DFT results

Q: What does DFT (LDA) give for Rb2HfF4Cl2 (space group C2/m) (remark: doubtful)?
A: The hole mass (harmonic mean over directions) is 2.155 m_e.